Computed values

r²SCAN run on Na₆Au₂O [Fm3̄m, cubic] finished: nearest neighbours (Na–O) = 2.21 Å, nearest neighbours (Na–Au) = 3.29 Å
r²SCAN run on Zr4Ni3As8 [P-4m2] finished: nearest neighbours (Ni–As) = 2.27 Å, nearest neighbours (As–As) = 2.70 Å, nearest neighbours (Zr–As) = 2.85 Å
r²SCAN run on TiTa [P4/nmm, tetragonal] finished: nearest neighbours (Ta–Ta) = 2.83 Å, nearest neighbours (Ti–Ta) = 2.85 Å
r2SCAN+U run on K2Co(SeO4)2·2H2O [P-1] finished: nearest neighbours (H–O) = 0.98 Å, nearest neighbours (Se–O) = 1.63 Å, nearest neighbours (Co–O) = 2.09 Å, nearest neighbours (K–O) = 2.73 Å
r²SCAN run on Cu₇Ti₁₀S₂₀ [Cm, monoclinic] finished: nearest neighbours (Cu–S) = 2.18 Å, nearest neighbours (Ti–S) = 2.38 Å
r²SCAN run on NiCu₁₂Zn₃ [P4/mmm, tetragonal] finished: nearest neighbours (Cu–Cu) = 2.50 Å, nearest neighbours (Ni–Cu) = 2.50 Å, nearest neighbours (Cu–Zn) = 2.55 Å
r2SCAN+rVV10 run on InZr₂S₄ [P2/m, monoclinic] finished: nearest neighbours (Zr–S) = 2.58 Å, nearest neighbours (In–S) = 3.07 Å
r2SCAN+rVV10 run on C₁₀H₉NO₂Se [P1̄, triclinic] finished: nearest neighbours (C–H) = 1.08 Å, nearest neighbours (C–O) = 1.22 Å, nearest neighbours (C–C) = 1.38 Å, nearest neighbours (C–N) = 1.39 Å, nearest neighbours (N–Se) = 1.88 Å
r2SCAN+rVV10 run on Rb₂Ce₂Se₅ [Cmce, orthorhombic] finished: nearest neighbours (Ce–Se) = 2.84 Å, nearest neighbours (Rb–Se) = 3.40 Å
r2SCAN+rVV10 run on BaSrAuAl [R3m, rhombohedral] finished: nearest neighbours (Au–Al) = 2.61 Å, nearest neighbours (Sr–Au) = 3.32 Å, nearest neighbours (Ba–Al) = 3.47 Å
r²SCAN run on Na₃Tl₃FeO₈ [C2/m, monoclinic] finished: nearest neighbours (Fe–O) = 1.87 Å, nearest neighbours (Tl–O) = 2.21 Å, nearest neighbours (Na–O) = 2.37 Å
r2SCAN+rVV10 run on Fr₅HBr₄ [I4/mmm, tetragonal] finished: nearest neighbours (Fr–H) = 3.35 Å, nearest neighbours (Fr–Br) = 3.58 Å
r²SCAN run on TlCrS₂ [P2₁/m, monoclinic] finished: nearest neighbours (Cr–S) = 2.41 Å, nearest neighbours (Tl–S) = 2.94 Å
r²SCAN run on K3YOs2O9 [P-3m1] finished: nearest neighbours (Os–O) = 1.87 Å, nearest neighbours (Y–O) = 2.21 Å, nearest neighbours (K–O) = 2.79 Å
r²SCAN run on CsZnAlF6 [Imma] finished: nearest neighbours (Al–F) = 1.79 Å, nearest neighbours (Zn–F) = 1.98 Å, nearest neighbours (Cs–F) = 3.04 Å
r²SCAN run on Gd₃O₄Br [Cmcm, orthorhombic] finished: nearest neighbours (Gd–O) = 2.20 Å, nearest neighbours (Gd–Br) = 3.24 Å
r2SCAN+rVV10 run on Cs₃Tb₂US₆ [C2/m, monoclinic] finished: nearest neighbours (Tb–S) = 2.78 Å, nearest neighbours (U–S) = 2.83 Å, nearest neighbours (Cs–S) = 3.45 Å
r2SCAN+U run on Li₄MnGeO₆ [C2, monoclinic] finished: nearest neighbours (Ge–O) = 1.90 Å, nearest neighbours (Mn–O) = 1.90 Å, nearest neighbours (Li–O) = 2.00 Å
r2SCAN+U+rVV10 run on Cu2MoO4(SeO3) [P21/c] finished: nearest neighbours (Se–O) = 1.70 Å, nearest neighbours (Mo–O) = 1.73 Å, nearest neighbours (Cu–O) = 1.92 Å
r²SCAN run on Rb₃LiZn₂F₈ [P3̄m1, trigonal] finished: nearest neighbours (Zn–F) = 1.85 Å, nearest neighbours (Li–F) = 2.10 Å, nearest neighbours (Rb–F) = 2.64 Å
r²SCAN run on Sr₅MgGa₂ [I4/mcm, tetragonal] finished: nearest neighbours (Ga–Ga) = 2.52 Å, nearest neighbours (Sr–Ga) = 3.37 Å, nearest neighbours (Sr–Mg) = 3.69 Å
r²SCAN run on Na2PbF6 [P-31m] finished: nearest neighbours (Pb–F) = 2.08 Å, nearest neighbours (Na–F) = 2.27 Å
r²SCAN run on Pt3Si [Pnma] finished: nearest neighbours (Pt–Si) = 2.35 Å
r2SCAN+U run on Mg₆MnCrO₈ [P4/mmm, tetragonal] finished: nearest neighbours (Cr–O) = 2.07 Å, nearest neighbours (Mg–O) = 2.09 Å, nearest neighbours (Mn–O) = 2.15 Å
r²SCAN run on LaYZn₂In₂ [P3̄m1, trigonal] finished: nearest neighbours (Zn–In) = 2.70 Å, nearest neighbours (Y–Zn) = 3.14 Å, nearest neighbours (La–In) = 3.40 Å
r²SCAN run on Zr₄TaGa₃ [I4/mcm, tetragonal] finished: nearest neighbours (Ga–Ga) = 2.68 Å, nearest neighbours (Ta–Ta) = 2.68 Å, nearest neighbours (Ta–Ga) = 2.74 Å, nearest neighbours (Zr–Ga) = 2.87 Å
r²SCAN run on Cs₂Pa₃IrO₁₂ [C2/m, monoclinic] finished: nearest neighbours (Ir–O) = 1.86 Å, nearest neighbours (Pa–O) = 2.12 Å, nearest neighbours (Cs–O) = 3.25 Å
r2SCAN+rVV10 run on La₂AuTe₄ [P2₁/m, monoclinic] finished: nearest neighbours (Au–Te) = 2.66 Å, nearest neighbours (La–Te) = 3.19 Å
r²SCAN run on Ti₃CrAl₂ [Cmmm, orthorhombic] finished: nearest neighbours (Ti–Cr) = 2.62 Å, nearest neighbours (Ti–Al) = 2.68 Å
r²SCAN run on Rb3TlF7 [Cm] finished: nearest neighbours (Tl–F) = 2.16 Å, nearest neighbours (Rb–F) = 2.71 Å
r2SCAN+rVV10 run on C₃H₁₂Ag₂Br₂N₆S₃ [P2/c, monoclinic] finished: nearest neighbours (N–H) = 1.01 Å, nearest neighbours (C–N) = 1.32 Å, nearest neighbours (C–S) = 1.72 Å, nearest neighbours (H–Br) = 2.38 Å, nearest neighbours (Ag–S) = 2.46 Å
r²SCAN run on Sc₂Ga₃ [Cmcm, orthorhombic] finished: nearest neighbours (Ga–Ga) = 2.44 Å, nearest neighbours (Sc–Ga) = 2.85 Å